Computed values

| Crystal | Symmetry | System | Method | Remark | Result |
|---|---|---|---|---|---|
| α-quartz silica | - | interstitial As (As_i) | HSE06 hybrid DFT | a lower state may be missing; a further charge may be stable; this method missed its lab check | highest stable charge 3 e; lowest stable charge -3 e |
| CH3C adsorbed on Ru(10-15) | - | - | rev-vdW-DF2 | - | shortest bond from adsorbate C to surface Ru 2.14 Å; C-C bond length within the adsorbate 1.52 Å; longest C-H bond length within the adsorbate 1.11 Å |
| thermally driven ALD of rhodium on Rh(211) with [Rh(η5-C5H5)(η2-C2H4)2] in the first half-cycle and O3 in the second | - | doses: 10 Pa for 2 s then 100 Pa for 10 s, with 5 s purges | a mean-field microkinetic model on rev-vdW-DF2 (worse than guessing on published processes) | this model missed its lab check; every site acts as a step edge in the model; the precursor already loosens a ligand as it lands; the model has no sink for the precursor's carbon, so any that stays limits growth; saturation is unsure, as dense layers rebuild the surface; no growth of Rh, with solid RhO2 favoured; that may be false, as this functional puts deposition too far uphill | net Rh growth per cycle (100 °C) 0.00 atoms/nm² |
| Pca2_1 Hf0.5Zr0.5O2:Si with 3.12% Si on the cation sublattice and 1.56% uncompensated O vacancies on the O sublattice | - | stress-free, one quasi-random Zr16Hf15SiO63 cell, single domain, axis 1 the long one and 3 along the polarization as counted from fluorite | r2SCAN meta-GGA | not checked against measurements | piezoelectric constant e33 -1.13 C/m²; piezoelectric constant e31 -1.80 C/m²; piezoelectric constant e32 -1.62 C/m²; piezoelectric constant e15 -0.28 C/m²; piezoelectric constant e24 0.67 C/m² |
| gas-phase ion-pair formation e⁻ + Nb(NEt2)2 → Nb(NEt2)⁻ + NEt2⁺ (rearranged) + e⁻ | - | - | B2GP-PLYP-D3(BJ)//ωB97X-D3(BJ) | not checked against measurements; spin-contaminated | thermochemical threshold energy at 0 K 8.44 eV |
| gas-phase reaction Li(dmae) → Li + dmae | - | dmae: 2-dimethylaminoethoxo | a collision-limit estimate on PBE0-D3(BJ) | not checked against measurements | log10 of an upper bound on the high-pressure rate constant in s⁻¹ (200 °C) -25.0; log10 of an upper bound on the high-pressure rate constant in s⁻¹ (300 °C) -17.6; log10 of an upper bound on the high-pressure rate constant in s⁻¹ (400 °C) -12.5 |
| In5Bi3 | I4/mcm | r2SCAN structure | PBEsol + Boltzmann transport with a constant mean free path | not checked against measurements; without dispersion, so weakly bound layers or chains may lie too far apart | transverse orbital magnetoresistance Δρ/ρ (averaged over three axes, with field times mean free path at 100 T nm) 11 %; transverse orbital magnetoresistance Δρ/ρ (averaged over three axes, with field times mean free path at 1000 T nm) 190 %; longitudinal orbital magnetoresistance Δρ/ρ (averaged over three axes, with field times mean free path at 100 T nm) 6.6 %; longitudinal orbital magnetoresistance Δρ/ρ (averaged over three axes, with field times mean free path at 1000 T nm) 62 % |
| a shorted capacitor of wurtzite Zn0.67Mg0.33O (0001) between Nb-ended NbN(111) electrodes | - | 8 cation planes thick, ordered alloy with zigzag chains of the rarer cation, rock-salt NbN strained to fit the film, single domain | r2SCAN+rVV10 | this method missed its lab check; an interface reacted; carriers spilled into the film in r2SCAN+rVV10, so barriers and fields reflect a pinned band edge, not the interface; includes any change in the interface's bonding | change in the electron barrier on polarization switching (pointing away from the electrode minus toward it) 0.74 eV; change in the electron barrier on polarization switching (pointing away from the electrode minus toward it, scaled to a thick film) 0.78 eV; effective screening length 0.042 Å |
| orthorhombic (Pca2_1) ZrO2(001) ferroelectric capacitor with Re(0001) electrodes at zero bias | - | 8 cation planes thick, hcp Re strained to fit the film, abrupt single-domain model, polarization counted from cubic fluorite, planes counted from the interface that the polarization points away from | r2SCAN+rVV10 | not checked against measurements; the electrode is strained by up to 6.0% | mean cation Bader charge in cation plane 7 2.68 e; mean cation Bader charge in cation plane 8 2.38 e |
| an extra Mn atom in amorphous SiO2 | - | mean over cells' lowest sites | r2SCAN meta-GGA | not checked against measurements; a learned potential made the glass | transition level above valence band (+2/+1) 3.06 eV; transition level above valence band (+1/0) 3.56 eV |
| the gas-phase dissociative ionization e⁻ + GaMe2(PH3) → GaMe2 + PH3⁺ + 2 e⁻ | - | - | r2SCAN-D4//ωB97X-D3(BJ) | not checked against measurements | thermochemical threshold energy at 0 K 10.07 eV |
| the gas-phase reaction Ir(thd)(CO)2 + H2 → IrH(CO)2 + Hthd | - | thd: 2,2,6,6-tetramethyl-3,5-heptanedionato | PBE0-D3(BJ) | - | magnitude of the transition state's imaginary frequency 250 cm-1; H-H distance in the transition state (breaking bond) 0.852 Å; Ir-O distance in the transition state (breaking bond) 2.760 Å; O-H distance in the transition state (forming bond) 1.666 Å; Ir-H distance in the transition state (forming bond) 1.796 Å |